vdW-DF-cx run on Zn₂MgAl₂ (I4/mmm) finished: E_f = -0.02 eV atom⁻¹
r2SCAN meta-GGA run on SrCu₂ (P6/mmm), cell parameters taken from SrZn₂ (remark: without LO-TO splitting) finished: maximum zone-center phonon frequency (no LO-TO splitting) = 120 1/cm
r2SCAN meta-GGA run on Nb₃Au (Pm3̄n), +3% isotropic strain within the (111) plane (remark: without LO-TO splitting) finished: maximum zone-center phonon frequency (no LO-TO splitting) = 220 1/cm
HSE06 hybrid DFT run on Ca₂HfZrSb₃P (Pm) finished: calculated bandgap energy = 0.00 eV
DFT-LDA run on Zn2GaPN4 (I-4) finished: hole effective mass mh* harmonically averaged over directions = 0.968 m_0, isotropic shear modulus μ (Hill approximation) = 109.2 GPa, VRH Young's modulus = 278.7 GPa, C11 = 302.8 GPa, C12 = 151.7 GPa
r2SCAN meta-GGA run on Mg₂ZnCdPt₂O₈ (Imm2), uniaxial strain ∥ [010]: +1% finished: calculated bandgap energy = 1.40 eV
HSE06 hybrid DFT run on InGaP₂ (Cmmm), 3 GPa finished: calculated min. direct gap = 1.902 eV; vs experimental value: Ga0.5In0.5P (alloy, F-43m) at ambient pressure: band gap 1.85 eV (direct)
PET-OMAD-S (machine-learned potential) run on CaPbScIn (F4̄3m) finished: wavenumber of the lowest-lying optical phonon at the Brillouin zone centre (negative if imaginary) = 95.46 1/cm